An In atom (bonded to 6 O; 2.65 Å from the defect) at interstitial H (charge +1; as a hydroxyl; nearest metals Zn at 2.3 Å, Zn at 2.5 Å, In at 2.7 Å, In at 2.7 Å and In at 2.7 Å) in amorphous InZnO_x (In/Zn = 1/2) was studied in r2SCAN meta-GGA (remark: such values missed their lab check, which had only other elements; a learned potential made the glass), where its quadrupole coupling C_Q of ¹¹⁵In equals -206 MHz and its field-gradient asymmetry η equals 0.49. The band of the Si-O stretch of OH bonded to Ru and Si (one mode per cell) at the reacting site after the step O-Ru(C5H5)(CO)2* + H2O → O-Ru(OH)(CO)2* + CpH (earlier: RuCpEt(CO)2 binds at O-H and loses Et as C2H6) on α-cristobalite SiO2(101) with 4.9 single silanols per nm² (1.6 nm² cell) was studied in r2SCAN+rVV10 (remark: such values missed their lab check in r2SCAN+rVV10; the product may have lower forms), where its harmonic wavenumber equals 833 cm-1.